Within HSE06, Pt incorporated on the Sn sublattice (Pt_Sn) in SnTi3 in Pm-3m (dopant: Pt, 25%) is found to have an electronic DOS in a window of about ±0.4 eV centered on the Fermi energy of 0.907 states/eV per atom.
An atomically thin sheet of CrSe8V3 in R-3m (1-layer slab) was studied in r2SCAN (remark: doubtful: it includes the strain energy of another functional's geometry), where its ΔHf equals -0.76 eV atom⁻¹.
Br3ClGeRb2(100) in Immm (film thickness 5.2 Å) was studied in PBEsol+D3(BJ), where its calculated minimum direct band gap equals 2.024 eV.
Within r2SCAN, a neutral Ir vacancy (V_Ir) (site 1 of 2) in AgIr2LiO6 in R3 (40-site supercell, all Δμ = 0 relative to the elemental phases) (remark: doubtful: it includes the strain energy of another functional's geometry) is found to have a defect formation enthalpy ΔHf of 2.28 eV.